r2SCAN gives ZnFe4Ti3 [Im-3m] a formation energy of -0.13 eV/atom.

r2SCAN gives RuMnAs [Pnma] a formation energy of -0.36 eV/atom.

r²SCAN+rVV10 gives orthorhombic AgCsCl2 a formation energy of -1.52 eV/atom.

r²SCAN+rVV10 gives ScCsI3 [P6_3/mmc] a formation energy of -1.53 eV/atom.

r2SCAN gives Re3N [P-6m2] a formation energy of -0.10 eV/atom.

LDA predicts that CdK2I2F2 [I4/mmm] has a formation energy of -1.90 eV/atom.

PBEsol predicts that alpha-GaGeTe has a formation energy of -0.21 eV/atom.

r2SCAN gives YScAu2Ge2 [P3m1] a formation energy of -0.85 eV/atom.